First-principles data

According to r2SCAN, Nb2CrFe3 (P63/mmc) (remark: doubtful) has a ΔEf of 0.0 eV atom⁻¹.

According to SOGGA11, TiNiCo2 (P4/mmm) (remark: doubtful: it includes the strain energy of another functional's geometry) has a ΔEf of -0.2 eV atom⁻¹.

At the PBEsol level, TiZr2N (#71) shows a ΔEf of -1.0 eV atom⁻¹.

At the SevenNet-0 (machine-learned potential) level, MgTaCo6 (#123) shows a ΔEf of -0.1 eV atom⁻¹.

At the optB88-vdW level, LiUFe4As4 (#65) (remark: doubtful: it includes the strain energy of another functional's geometry) shows a ΔEf of -0.3 eV atom⁻¹.

At the rVV10 level, C12Br8N4S2 (#12) shows a ΔEf of 0.3 eV atom⁻¹.

At the PBEsol level, Hf4Mn2Fe3Co3 (#166) shows a ΔEf of -0.4 eV atom⁻¹.

According to PBEsol, RuFeCu4 (#47) has a ΔEf of 0.2 eV atom⁻¹.